Simulation summary

According to DFT-PBEsol, a (112̄0)-oriented H₆K₂Si surface (P3̄m1, trigonal) (7.9 Å slab) has an E_vac − E_VBM of 3.70 eV.
According to PET-OMAD-S (machine-learned potential), a (101̄0)-oriented Pd₂SiY surface (P6₃/mmc, hexagonal) (3.7 Å slab) has a surface formation energy of 1.78 J/m2.
At the DFT-HSE06 level, the point defect Ag_{Al} (6-fold site) in Al₂O₅Si (Pnnm, orthorhombic) (substitution level 1/8) shows a cell parameter a of 7.941 Å, a lattice parameter b of 8.025 Å, a lattice constant c of 5.616 Å, an average bond length at the dopant site (6 nearest neighbors) of 2.151 Å and an atomic volume change ΔΩ/Ω_0 of 4.642 %.
At the DFT-HSE06 level, a (110) thin film of ClLi (approx. thickness 12 Å, Cu instead of the outermost Li) shows an electron affinity (EA) of 3.10 eV.